[PET-OMat-S (machine-learned potential)] orthorhombic cadmium diphosphide: formation enthalpy = -0.12 eV/atom
[DFT (PBE)] AlCu3Ni2 (Pm), +1.2% (001) biaxial strain: N(E) within ~0.4 eV of EF = 0.763 states/eV per atom, spin polarization ratio near the Fermi energy = -26.50 %, maximum spin magnetic moment on a single atom = 0.387 μB, strain-induced change in total energy = 2.885 meV atom⁻¹, average in-plane stress (tensile positive) = 3.206 GPa